DFT results

r2SCAN gives NiSi (MnP-type), (110) twin boundary, W on Ni site (Ni substitutional site, 2.9 Å off the boundary plane, 1 solute/0.68 nm²) (remark: not checked against measurements) an E<sub>seg</sub> vs. substitutional solute in bulk NiSi (E<sub>seg</sub> < 0: segregation favored) of -0.25 eV.